wurtzite ZnS (P63mc), +4.5% shear strain between [0001] and [11-20] by GGA-PBEsol => ΔE vs. the undeformed cell 3.453 meV/atom, σ_shear 1.276 GPa
wurtzite silicon carbide, -4.5% uniaxial strain parallel to [0001] by r2SCAN meta-GGA => ΔE vs. the undeformed cell 39.21 meV/atom, uniaxial stress σ (positive in tension) -27.22 GPa
Mo3S3Se2Te (P3m1), -0.8% uniaxial strain along [1-100] by GFN1-xTB (tight binding) (remark: doubtful: it relaxed to a cell whose proportions differ from the given one's by over 8%) => ΔE vs. the undeformed cell 0.522 meV/atom, uniaxial stress σ (positive in tension) -1.138 GPa
Ag2ZnSiS4 (I-4, #82), +1.6% uniaxial strain parallel to [110] by r2SCAN meta-GGA => ΔE vs. the undeformed cell 0.993 meV/atom, uniaxial stress σ (positive in tension) 0.954 GPa
2H-molybdenum ditelluride (P63/mmc, #194), +2% biaxial (0001) strain at constant perpendicular cell length by rev-vdW-DF2 => ΔE vs. the undeformed cell 8.574 meV/atom, mean in-plane stress σ∥ (positive = tensile) 2.890 GPa
Cs2GeCl5Br (I4mm, #107), +0.8% uniaxial strain parallel to [110] by GGA-PBEsol => ΔE vs. the undeformed cell 0.076 meV/atom, uniaxial stress σ (positive in tension) 0.101 GPa
Mg2Cd4TeSSe4 (C2/m, #12), -2.25% biaxial (001) strain at constant perpendicular cell length by SevenNet-l3i5 (machine-learned potential) => ΔE vs. the undeformed cell 10.56 meV/atom, mean in-plane stress σ∥ (positive = tensile) -3.390 GPa
fluorite calcium fluoride, +3% biaxial strain parallel to (110) by DFT-LDA => ΔE vs. the undeformed cell 11.38 meV/atom, mean in-plane stress σ∥ (positive = tensile) 4.512 GPa